DFT results

At the r²SCAN level, an O atom (bonded to 1 In, 1 Ga and 1 Zn; 3.58 Å from the defect) at an O vacancy (charge 0; the missing O was bonded to 1 Ga and 2 Zn; nearest metals Ga at 1.4 Å, Zn at 1.6 Å, Zn at 2.4 Å, Zn at 3.2 Å and In at 3.5 Å) in InGaZnO4 (amorphous, low density, 5.24 g/cm³) (remark: such values missed their lab check; a learned potential made the glass) shows a quadrupole coupling C_Q of ¹⁷O of 5.34 MHz and a field-gradient asymmetry η of 0.23. At the LAK on r2SCAN geometries level, an O atom (bonded to 3 In and 1 Ga at 1.88 to 2.40 Å) in amorphous phase of In-Ga-Zn-O with 2:2:1 cation stoichiometry (defect-free, quenched sample 3) (remark: such values missed their lab check; a learned potential made the glass) shows a quadrupole coupling C_Q of ¹⁷O of 2.48 MHz.